DFT results

BN (space group F-43m) (+2% biaxial strain in the (111) plane, other dimensions held) was studied in GW (G0W0 from PBEsol), where its computed band gap equals 5.92 eV. In experiments on unstrained BN (zincblende, F-43m), the band gap is 6.4 eV (300 K, indirect).
Ta2VWC2 (space group P3m1) was studied in r²SCAN, where its formation energy equals -0.52 eV per atom.
Within bond-order (force field), ordered CdTe0.25Se0.75 (space group Cm, monoclinic) is found to have a volume of 29.0 Å³ per atom.
Within GGA-PBEsol, rock-salt hafnium nitride (at a pressure of 3 GPa) (remark: without LO-TO splitting) is found to have a highest zone-center phonon of 521 cm⁻¹.
ScInYN3 (space group P3m1, trigonal) was studied in PET-OMAD-S (machine-learned potential), where its lowest optical phonon at the zone centre (negative if imaginary) equals 106.7 cm⁻¹, its mean lattice thermal conductivity at 300 K equals 8.447 W/(m K), its lattice thermal conductivity across the c axis at 300 K equals 8.997 W/(m K), its lattice thermal conductivity along the c axis at 300 K equals 7.347 W/(m K) and its mean lattice thermal conductivity at 300 K with a single isotope of each element equals 8.452 W/(m K).